Simulation summary

near-interface V_O for SiO2 on polar 4H-SiC faces, model 3, depth 0.8 Å from interface 1 into amorphous SiO2, 4H-SiC Si face (0001) | HSE06 hybrid DFT (remark: one site in one model; shallow levels aren't counted) | stable net charge throughout the forbidden gap of the 4H polytype of SiC 0.00 e